First-principles data

* Si, nearest-neighbor Si_i–Sn_Si pair, charge +1, spin 1/2, about Cs symmetry, nucleus: Si with 4 Si at 2.35 to 2.38 Å, 3.06 Å from the atom with the most spin, mean of 2 alike: PBEsol on HSE06 geometries (remark: this charge is never the stable one) spin density integrated over the atom's Voronoi cell 0.021 electrons
* bare α-Al2O3(0001), ordered monolayer of the carboxylic acid C9H18O2 (R-COOH → RCOO* + H*, R = octyl, H* on a surface anion): BEEF-vdW on rev-vdW-DF2 geometries (remark: this kind of calculation missed its lab check) energetically most favorable coverage on a per-molecule basis (out of 2.56, 3.41 and 5.11) 3.41 molecules/nm²
* electron-induced heterolytic cleavage SnH(CF3) → Sn(CF3)⁺ + H⁻ in the gas phase: ωB97M-V//ωB97X-D3(BJ) (remark: not checked against measurements) 0 K thermochemical limit for the reaction 9.52 eV
* asymmetric 35.4° grain boundary (1 -4 1)/(-11 -4 5) (Σ27) in L12 Al3Lu: RPBE (remark: not checked against measurements) excess energy of the grain boundary per unit area 0.84 J m-2
* gaseous CoCl2(OH2), name: aquadichlorocobalt: binary-encounter-Bethe (BEB) theory on Hartree-Fock orbitals with an ωB97M-V threshold (remark: not checked against measurements; Hartree-Fock's electronic state may differ from DFT's) electron-impact TICS at 12 eV 0.417 Å², electron-impact TICS at 15 eV 2.04 Å², electron-impact TICS at 20 eV 4.58 Å², electron-impact TICS at 30 eV 8.06 Å², electron-impact TICS at 50 eV 11.0 Å², electron-impact TICS at 70 eV 11.7 Å²
* Ge(100)-(2×1) surface made up of H–Ge–Ge–OH dimers with all OH groups on one side of the row, band of the bend of GeH bonded to three Ge (the higher in wavenumber of 2 such; one mode per cell) at the reacting site after the step O-H* + Hf(NMe2)4 → O-Hf(NMe2)3* + HNMe2, 1.3 nm² cell: GGA-PBEsol (remark: not checked against measurements; the product may have lower forms; rough, from few k-points) IR intensity per cell summed over both in-plane directions 670 km/mol
* the gas-phase ligand exchange IrF6 + SiH(CH3)3 → IrHF5 + SiF(CH3)3: PW6B95-D3(BJ)//ωB97X-D3(BJ) (remark: not checked against measurements; strong spin-orbit coupling is left out) ΔHr(T = 298 K) -165.0 kJ mol⁻¹
* low-density amorphous InGaZnO4 (4.75 g/cm³) with one O atom replaced by N, at an O site originally bonded to Ga at 1.84 Å, Ga at 2.02 Å, In at 2.25 Å, Zn at 2.35 Å: HSE (remark: a learned potential made the glass; not checked against measurements, and a related check on crystals missed; a single hole may be bound too weakly; one site in one model) transition level ε(+/0) measured down from the CBM 0.86 eV, transition level ε(0/-) measured down from the CBM 0.98 eV, transition level ε(+/0) measured from the VBM 1.71 eV, transition level ε(0/-) measured from the VBM 1.59 eV
* hydroxylated monoclinic HfO2(-111), with 2.3 terminal OH and 2.3 bridging OH per nm², surface Hf atom (bonded to 6 O and H; 1.6 Å below the adsorbate-free surface's top heavy atom) beside intact adsorbed SiHMe3, coverage 0.76 per nm²: PBEsol ΔSCF on r²SCAN+rVV10 geometries (remark: its lab check passed, but had no case like this; its calibration, in a metal, may not carry over; less sure for a transition metal in a compound) Hf 4f7/2 core-electron binding energy (CEBE) from the adsorbate-free substrate's vacuum level on a scale anchored to one measured line 21.14 eV
* cubic AlNi (space group Pm-3m, No. 221), substrate-free layer, 0.74 nm thick, parallel to the (111) plane, 9 atomic layers, both faces Al-terminated, 300 K, current along [10-1]: r²SCAN (remark: not checked against measurements) conductance per unit width in the ballistic limit (Fermi energy shifted by -0.2 eV) 9.02 G₀/nm, conductance per unit width in the ballistic limit (Fermi energy shifted by -0.1 eV) 8.47 G₀/nm, conductance per unit width in the ballistic limit (Fermi energy shifted by +0.1 eV) 8.37 G₀/nm, conductance per unit width in the ballistic limit (Fermi energy shifted by +0.2 eV) 8.95 G₀/nm
* gaseous RuBr3⁻, quintet, anion of: ruthenium tribromide: ωB97X-D3(BJ) vibrational zero-point energy 0.052 eV
* CH3CH2CH2CH on W(110): rev-vdW-DF2 (remark: this method missed its lab check) ΔE_form (ref. CH4(g) and H2(g)) 1.59 eV